Compound, System, Functional, Ga-As Wiberg bond order (bond to the leaving group), Intrinsic atomic orbital charge on the central Ga [e], Intrinsic atomic orbital charge on the leaving As [e]
the first intermediate in the aqueous cleavage of the Ga-As bond of Ga(OH)2(H2O)-AsH2 (a cluster model of GaAs) by acetic acid, "3 further explicit waters, etchant at 1 mol/L, a path on which the metal first binds the new group; at this point: with the bond whole and a new group other than water on the metal", ωB97M-V/SMD//B3LYP-D4, 0.99, 1.03, -0.10